First-principles data

| crystal | symmetry | case | theory | remark | result |
|---|---|---|---|---|---|
| SnGeO2 | P4mm, no. 99 | -4.5% (001) biaxial strain | rVV10 | - | strain energy Es 42.68 meV/atom; mean in-plane stress (negative in compression) -9.525 GPa |
| AgCuIn | I4mm, no. 107 | (100) biaxial strain, ε∥ = -4.5%, ε⊥ = 0 | PET-MAD-S 1.6 (machine-learned potential) | - | strain energy Es 46.35 meV/atom; mean in-plane stress (negative in compression) -11.03 GPa |
| Na2LaBiTeS3 | Pm, no. 6 | uniaxial strain ∥ [001]: +0.5% | r²SCAN | - | strain energy Es 0.119 meV/atom; uniaxial stress (+ tensile, − compressive) 0.282 GPa |
| ceria (CeO2) | Fm-3m, no. 225 | (110) biaxial strain, ε∥ = -4.5%, ε⊥ = 0 | PBEsol | - | strain energy Es 82.10 meV/atom; mean in-plane stress (negative in compression) -24.84 GPa |
| InAl2P2Sb | P3m1, no. 156 | +3.6% (0001) biaxial strain | r²SCAN | - | strain energy Es 25.72 meV/atom; mean in-plane stress (negative in compression) 4.405 GPa |
| LiHgBr3 | C2/m, no. 12 | -0.5% (001) biaxial strain | r2SCAN+D3(BJ) | - | strain energy Es 0.120 meV/atom; mean in-plane stress (negative in compression) -0.126 GPa |
| β-Si3N4 | P63/m, no. 176 | ε = +2% along [0001], all other strain components zero | GFN1-xTB (tight binding) | - | strain energy Es 5.166 meV/atom; uniaxial stress (+ tensile, − compressive) 7.178 GPa |
| A-type Y2O3 | P-3m1, no. 164 | uniaxial strain ∥ [1-100]: +2.25% | r²SCAN | - | strain energy Es 1.612 meV/atom; uniaxial stress (+ tensile, − compressive) 1.586 GPa |
| Ca2LaTaO6 | C2/m | +2.25% shear strain between [100] and [010] | MACE-MPA-0 (machine-learned potential) | - | strain energy Es 0.454 meV/atom; tangential stress 0.445 GPa |
| Li2O | P42/mnm, no. 136 | uniaxial strain ∥ [100]: -1.5% | rigid-ion Morse (force field) | - | strain energy Es -0.187 meV/atom; uniaxial stress (+ tensile, − compressive) 0.228 GPa |
| InBiO2 | P63/mmc, no. 194 | -3.6% (11-20) biaxial strain | optB88-vdW | doubtful | strain energy Es 30.58 meV/atom |
| GaAl3PAs3 | Cm, no. 8 | -1% (010) biaxial strain | vdW-DF2 | - | strain energy Es 2.095 meV/atom; mean in-plane stress (negative in compression) -1.373 GPa |
| InGa3As4 | Pmm2 | +1% biaxial strain in the (010) plane | PBEsol | - | strain energy Es 1.936 meV/atom; mean in-plane stress (negative in compression) 1.211 GPa |
| Ba2SrH3O3Br3 | R3, no. 146 | ε = +2% along [11-20], all other strain components zero | BEEF-vdW | - | strain energy Es 1.231 meV/atom; uniaxial stress (+ tensile, − compressive) 1.037 GPa |
| hexagonal ZnTe | P63mc, no. 186 | +1.2% (0001) biaxial strain | r²SCAN | - | strain energy Es 2.603 meV/atom; mean in-plane stress (negative in compression) 1.276 GPa |
| YInO3 | Pnma, no. 62 | -0.8% (010) biaxial strain | PET-OMat-S+D3(BJ) (machine-learned potential) | - | strain energy Es 1.215 meV/atom; mean in-plane stress (negative in compression) -1.875 GPa |
| Mg2SiO4 | P-3m1, no. 164 | (0001) biaxial strain, ε∥ = +3%, ε⊥ = 0 | rigid-ion Morse (force field) | - | strain energy Es 12.77 meV/atom; mean in-plane stress (negative in compression) 5.822 GPa |
| Mo2IrRh | P4/mmm, no. 123 | +2.4% (001) biaxial strain | MACE-MPA-0 (machine-learned potential) | - | strain energy Es 27.94 meV/atom; mean in-plane stress (negative in compression) 11.96 GPa |
| 2H-SiC | P63mc | +3% shear strain between [1-100] and [11-20] | PET-OMAD-S (machine-learned potential) | - | strain energy Es 5.475 meV/atom; tangential stress 5.601 GPa |
| RbCl2F | P4/mmm, no. 123 | uniaxial strain ∥ [100]: +1% | BEEF-vdW | - | strain energy Es 0.143 meV/atom; uniaxial stress (+ tensile, − compressive) 0.243 GPa |
| GaAl2N3 | Immm, no. 71 | ε = -2.4% along [010], all other strain components zero | PBEsol | - | strain energy Es 7.245 meV/atom; uniaxial stress (+ tensile, − compressive) -11.43 GPa |
| Ga3AlAs3Sb | R3m, no. 160 | +1.2% shear deformation between [0001] and [1-100] | r²SCAN | - | strain energy Es 0.413 meV/atom; tangential stress 0.456 GPa |
| GaAlN2 | P4/nmm, no. 129 | +3% shear deformation between [110] and [001] | r²SCAN | - | strain energy Es 6.819 meV/atom; tangential stress 8.179 GPa |
| B6P2AsSb3 | P3m1, no. 156 | (10-10) biaxial strain, ε∥ = -2.4%, ε⊥ = 0 | PBEsol | - | strain energy Es 19.00 meV/atom; mean in-plane stress (negative in compression) -8.981 GPa |